Computed values

monoclinic hafnium(IV) oxide, indium substituting for hafnium adjacent to tin substituting for hafnium, charge 0, spin 1/2, about C1 symmetry, nucleus: Hf with 7 O at 2.03 to 2.21 Å, 2.14 Å from the atom with the most spin; r2SCAN on HSE06 geometries (remark: a lower, rearranged state exists); N↑ − N↓ in the atom's Voronoi cell: -0.014 electrons
wurtzite AlN (P63mc), Zn on Al's site, charge 0, spin 1/2, about C3v symmetry, nucleus: Al with 4 N at 1.89 to 1.90 Å, 2.89 Å from the atom with the most spin; r2SCAN on HSE06 geometries (remark: the isotropic part lacks core polarization); isotropic ²⁷Al HFCC: 5.45 MHz; axial part b of the aluminum-27 hyperfine interaction (A∥ = A_iso + 2b): 0.37 MHz
Nb4N3 (I4/mmm), B trapped at a vacancy of N, the lowest of the inequivalent N sites, B next to 6 Nb, including the vacancy's formation, B taken from α-rhombohedral B, removed N referred to the pure element; PBEsol on rescaled r2SCAN geometries (remark: not checked against measurements; a site further from the vacancy may bind it more); heat of solution without zero-point correction: 1.78 eV
the reaction AlH2(N(CH3)2)* → AlH(N(CH3)2)* + H* on Al/Cu-terminated θ-CuAl2(101); r2SCAN+rVV10//rev-vdW-DF2 (remark: this method puts whole depositions too far uphill); reaction energy E_rxn, non-interacting separate adsorbates: -0.07 eV
OH-terminated α-cristobalite SiO2(101) with 4.9 single Si-OH groups per nm², band of the Si-O stretch of OH bonded to Hf and Si (one mode per cell) at the reacting site after the step O-HfCl3* + H → O-HfCl2* + HCl (earlier: HfCl4 binds at O-H and loses Cl as HCl), lateral cell size 1.6 nm²; rev-vdW-DF2 (remark: such values missed their lab check in r2SCAN+rVV10; the product may have lower forms; less sure, as it couples to atoms that were held); ν̃_harm: 779 cm-1
P substituting for Ti at the coincidence interface of C54 TiSi2(001) with N-terminated TiN(111), lowest-energy site, 1.38 nm² per solute atom, 7:19 surface-cell supercell match, 4.2° in-plane twist, strain of -3.1% and -3.6% applied to TiN, a < b < c; r2SCAN (remark: an idealized interface, with no sites tried inside the TiN); nearest Si neighbour distance from the P solute: 2.22 Å; nearest Ti neighbour distance from the P solute: 2.51 Å; nearest N neighbour distance from the P solute: 2.58 Å; atoms-in-molecules (AIM) charge of the P solute atom: -1.43 e; Voronoi volume of the P solute: 14.9 Å^3
displacement of one H2O from [Zn(C2H3O2)2(H2O)4] by C2H3O2⁻ to yield [Zn(C2H3O2)3(H2O)3]⁻ in water, ligand, in any protonation state: acetate; PBE0-D3(BJ)/SMD//B3LYP-D4 with 12 explicit outer waters (remark: the same calculation in ωB97M-V/SMD missed its lab check; the method's mean absolute error on like measurements is 3.3 log units); log₁₀ K_bind (25 °C): 0.2
amorphous 2:1:2 indium-gallium-zinc oxide, O atom (neighbours In at 2.05 Å (which has 5 O), In at 2.07 Å (3 O), In at 2.19 Å (5 O); 2.92 Å from the defect) at an O vacancy with one H 3.3 Å away (charge 0; as H on metal; the missing O was bonded to 1 In, 1 Ga and 1 Zn; the metals nearest to the vacant site are In at 1.7 Å, Zn at 2.1 Å, In at 2.2 Å, Ga at 3.4 Å and In at 3.5 Å); LAK on r2SCAN geometries (remark: not checked against measurements; a learned potential made the glass; this form is never the stable one in HSE06); isotropic component of the ¹⁷O hyperfine tensor: -34.4 MHz; smallest-magnitude ¹⁷O A-tensor principal component: -19.7 MHz; intermediate-magnitude principal value of the ¹⁷O hyperfine tensor: -20.1 MHz; largest-magnitude principal value of the ¹⁷O hyperfine tensor: -63.4 MHz
hexagonal TiB2 (titanium diboride) (No. 191), nitrogen interstitial, lowest-energy site, N coordinated by 2 B, host B pushed off lattice sites; r2SCAN; lowest of the three local vibrational mode energies of N (host atoms fixed): 35 meV; second-lowest of the three local vibrational mode energies of N (host atoms fixed): 48 meV; highest N vibrational frequency ħω in the rigid-lattice approximation: 172 meV
reactant complex of the gas-phase abstraction Co(acac)2 + CH3 → Co(CH3C(O)CHC(CH2)O)(acac) + CH4, quintet; acac: acetylacetonate; r2SCAN-D4//ωB97X-D3(BJ) (remark: not checked against measurements); H(298 K) − ΣH(free reactants, 298 K): -5.8 kJ/mol
amorphous In-Ga-O with In:Ga = 1:5, O atom (bonded to 1 In and 2 Ga; 2.49 Å from the defect) at an O vacancy holding one H (charge -1; as H on metal; the missing O was bonded to 1 In and 2 Ga; nearest metals Ga at 1.4 Å, Ga at 1.6 Å, In at 2.4 Å, Ga at 2.8 Å and Ga at 3.4 Å); LAK on r2SCAN geometries (remark: such values missed their lab check; a learned potential made the glass; metals trap two of the electrons, and in HSE06 such forms are almost never as stable as charge +1); ¹⁷O quadrupolar coupling constant C_Q: -4.94 MHz
HfSiO4 (amorphous), reaction Hf-O + CH3OH → Hf-OCH3 + H-O of one molecule with one Hf-O bond, at one 1.98 Å bond selected for a low transition-state energy, attacked Hf coordinated by 6 O, leaving O by 1 Si and 1 Hf, Hf–O–Si angle 142°; transition-state theory on r2SCAN+rVV10 (remark: not checked against measurements; a learned potential made the glass; other bonds change too; the search is unsure in glasses with a metal; the attacked bond doesn't fully break; a higher saddle may lie on the way; no tunnelling or back reaction); log₁₀ k (k in s⁻¹, from the reactant complex, 400 °C): 10.7; log10 of the reaction rate per bond in s⁻¹ at 400 °C, in equilibrium with the gas at 1 bar: 7.4; log₁₀ k (k in s⁻¹, from the reactant complex, 900 °C): 11.6; log10 of the reaction rate per bond in s⁻¹ at 900 °C, in equilibrium with the gas at 1 bar: 5.6
adsorbed CH3CH(CH3)OH on Ru(0001) with preadsorbed CH3 at 5.9 per nm², simulation cell of 1.02 nm² in the surface plane; rev-vdW-DF2; shortest O-Ru distance (adsorbate O, surface Ru): 2.37 Å; longest carbon-carbon bond length in the adsorbate: 1.52 Å; adsorbate C–O bond length: 1.46 Å
alpha-Al2O3 (R-3c), Ru on Al's site, charge -2, spin 1/2, about C1 symmetry; PBEsol on HSE06 geometries (remark: this charge is never the stable one); spin population summed over all Al atoms: 0.03 electrons; spin population summed over all O atoms: 0.24 electrons; spin population summed over all Ru atoms: 0.73 electrons
elementary step *N2H4 → 2 *NH2 on Ir(211) in the presence of 1.8 preadsorbed CH2CHCH2 species per nm², simulation cell of 1.09 nm² in the surface plane; RPBE//rev-vdW-DF2; Ea from the adsorbed reactant: 0.19 eV; activation energy of the reverse reaction from the separately adsorbed products: 2.81 eV; change in transition-state energy from the clean surface, with both energies relative to the gas: 0.68 eV
the aqueous cleavage of the Si-As bond of SiF3-AsH2 (a cluster model of arsenic-doped silicon) by HF2⁻, 3 further explicit waters, etchant at 1 mol/L, associative path; LC-ωPBE-D3(BJ)/SMD//B3LYP-D4 (remark: this method missed its lab check; no saddle was found, so a constrained structure stands in for it); free energy of the Si–F bond-forming transition state TS1 relative to the isolated reactants at 25 °C: 34.2 kJ/mol
(V_N + H) near the interface of GaN(0001) with overlying HfO2, depth 1.5 Å in the GaN, Ga-polar (0001) face against HfO2, interface 1; HSE06 (remark: one site in one model; this method missed its lab check); one third of the trace of the 69Ga hyperfine tensor A, atom with the most spin, charge state +1: 2306.9 MHz
bare Cu(111), O atom (bonded to H and Si, and to Cu of the surface) of intact adsorbed SiMe3(OH), coverage 1.14 per nm²; RPBE ΔSCF on r2SCAN+rVV10 geometries (remark: its lab check passed, but had no case like this); O 1s core-level binding energy relative to EF (calibrated against one experimental peak): 532.34 eV
hydroxylated bixbyite In2O3(111), with 3.4 bridging OH per nm², surface In atom (bonded to 5 O; 1.5 Å below the adsorbate-free surface's top heavy atom) beside the adsorbed product of the step O-H* + InMe3 → O-InMe2* + CH4, coverage 0.56 per nm²; HSE06 ΔSCF on r2SCAN+rVV10 geometries (remark: its lab check passed, but had no case like this; the product may have lower forms); binding energy offset of the indium 3d5/2 photoemission peak from the substrate's own peak: 0.54 eV
diamond-cubic Ge (Fd-3m), In on Ge's site next to interstitial F, in its lowest form at each charge; DD-r2SCAN; relaxation volume in charge state 0: 25.7 Å^3; biaxial strain coefficient of the defect formation energy ((001) plane, tensile positive), lowest value over all orientations, charge state 0: -156 meV/%; largest (most positive or least negative) strain derivative of the formation energy among defect orientations, (001) biaxial tension, q = 0: -150 meV/%; strain sensitivity of the defect formation energy under [110] uniaxial tensile stress, signed minimum over orientations (q = 0): -101 meV/%; highest slope of formation energy vs. tensile strain among defect orientations, uniaxial stress along [110], charge 0: -52 meV/%
the first intermediate in the aqueous cleavage of the Si-Si bond of SiF3-SiH2PH2 (a cluster model of phosphorus-doped silicon) by F⁻, 3 further explicit waters, etchant at 1 mol/L, associative path; at this point: adduct; ωB97M-V/SMD//B3LYP-D4; bond order (Wiberg) of the Si–Si linkage to the departing fragment: 0.87; central Si atomic charge (IAO): 1.67 e; leaving Si atom charge (IAO): 0.27 e
CaMgSi2O6 (amorphous), reaction Si-O + NH3 → Si-NH2 + H-O of one molecule with one Si-O bond, at one typical 1.68 Å bond of the attacked SiO4 unit, leaving O shared by 2 Si and 1 Ca, its other bonds at 89° and 124° to this one; rev-vdW-DF2 on r2SCAN+rVV10 geometries (remark: the same calculation in r2SCAN+rVV10 missed its lab check on reaction energies; a learned potential made the glass; other bonds change too; the search is unsure in glasses with a metal; includes a lasting rearrangement of the glass); reaction energy relative to the gas-phase molecule and the pristine glass (negative = exothermic): 1.14 eV
amorphous 3:2:1 indium-gallium-zinc oxide, O atom (bonded to 1 In, 2 Ga and 1 Zn; 4.00 Å from the defect) at an O vacancy holding two H (charge +2; as one H on metal and a hydroxyl; the missing O was bonded to 2 In and 1 Ga; nearest metals In at 2.0 Å, In at 2.1 Å, Ga at 2.8 Å, Ga at 3.0 Å and Ga at 3.4 Å); LAK on r2SCAN geometries (remark: such values missed their lab check; a learned potential made the glass); ¹⁷O quadrupolar coupling constant C_Q: -3.32 MHz
La2O3(0001) (hexagonal phase, clean surface), N atom (bonded to 2 C and Hf, and to La of the surface; one of 3 alike) of intact adsorbed Hf(NMe2)4, adsorbed at an areal density of 0.83/nm²; r2SCAN ΔSCF on r2SCAN+rVV10 geometries (remark: not checked against measurements; a little less sure, as it converged slowly); N 1s BE shift from N attached to 2 C and one Hf in TDMAHf vapor: -0.55 eV; core-hole screening contribution to the N 1s core-level shift with respect to N bound to 2 C and Hf in gas-phase TDMAH: -1.01 eV
gaseous In(CH2tBu)Cl2, name: dichloro(neopentyl)indium; binary-encounter-Bethe (BEB) theory on Hartree-Fock orbitals with an ωB97M-V threshold (remark: this method missed its lab check); maximum of the total ionization cross section σ_ion(E) for electron collisions: 22.3 Å²
hydroxylated rutile SnO2(110) with 4.7 terminal OH and 4.7 bridging OH per nm², reaction O-H* + SiH3(NiPr2) → O-SiH3* + HNiPr2 (first ligand exchange), 1.29 nm² slab cell; RPBE//r2SCAN+rVV10 (remark: not checked against measurements; other bonds change too; sensitive to the slab's thickness; the by-product is still bonded); reaction energy to the adsorbed product state, referenced to the separated reactants, before desorption: 0.77 eV; desorption energy of the gaseous product: -1.27 eV
amorphous Ga-Zn-O with Ga:Zn = 1:1, Zn atom (neighbours O at 1.88, 1.93 and 1.99 Å; H at 1.65 Å; nearest metal Ga at 2.88 Å; 1.65 Å from the defect) at an O vacancy holding one H (charge +1; as H on metal; the missing O was bonded to 1 Ga and 2 Zn; nearest metals Zn at 2.0 Å, Ga at 2.1 Å, Zn at 2.3 Å, Ga at 2.9 Å and Ga at 3.2 Å); r2SCAN (remark: not checked against measurements; a learned potential made the glass; without the cell's charged background, about 0.2 eV higher per unit of positive charge; with the core hole its sign may differ); initial-state zinc 1s core-electron binding energy minus its mean value in the film without defects: 0.66 eV; defect-induced initial-state shift in the Zn 1s binding energy of the same atom: 0.63 eV
amorphous indium aluminum zinc oxide (In:Al:Zn = 3:1:2 in atomic ratio) with interstitial hydrogen, site-averaged; DD-PBE0 (remark: a learned potential made the glass; not checked against measurements; some of its traps are shallow in r2SCAN, and may ionise in a larger cell); transition level ε(+/−) measured down from the CBM: -0.24 eV; CTL (+1/-1) depth from the CBM, including any downhill hop at each charge: -0.25 eV
Re substituting for Mo next to O substituting for Se in free-standing single-layer 2H-MoSe2; dielectric-dependent range-separated hybrid r2SCAN (remark: the defect holds the carrier little better than the perfect sheet does; a charge is only barely stable; such values missed their lab check); transition level ε(0/−) measured from the VBM: 2.31 eV; transition level ε(0/−) measured down from the CBM: 0.13 eV; defect level ε(0/-1) with respect to the vacuum level: -3.68 eV
antipolar Pbca phase of HfO2 with Ga and P substituted on 9.38% and 9.38% of the cation sites, respectively, fully relaxed Hf26Ga3P3O64 supercell, one special quasi-random structure; r2SCAN+rVV10 (remark: not checked against measurements); relative energy with respect to the monoclinic phase: 159.0 meV per formula unit
the gas-phase protolysis TiHCpCl2 + H2 → TiH2CpCl + HCl; PBE0-D3(BJ)//ωB97X-D3(BJ) (remark: the same calculation in ωB97M-V missed its lab check on transition metals' reaction enthalpies); heat of reaction ΔH at 298 K: 181.1 kJ/mol
C (Fd-3m), Be on C's site, charge -1, spin 1/2, about C3v symmetry, nucleus: C with 4 C at 1.53 to 1.55 Å, 2.41 Å from the atom with the most spin, mean of 3 alike; PBEsol on HSE06 geometries; ¹³C isotropic hyperfine parameter a_iso: 18.8 MHz; b(¹³C) (where A∥ = a + 2b): 4.66 MHz; N↑ − N↓ in the atom's Voronoi cell: 0.034 electrons